## beta-Bi2Mo2O9
r2SCAN+rVV10 results
enthalpy of formation: -1.89 eV per atom

## cobalt(II,III) sulfide (Fd-3m, #227)
HSEsol results
enthalpy of formation: -0.67 eV per atom
lab value: formation enthalpy = -359.2 kJ/mol, or -0.5318 eV/atom (298 K)

## pyrochlore KOs2O6
LAK results
enthalpy of formation: -1.42 eV per atom

## 2H-molybdenum(IV) selenide
rVV10 results
enthalpy of formation: -0.58 eV per atom
lab value: formation enthalpy = -234.4 kJ/mol (298 K, fluorine combustion calorimetry)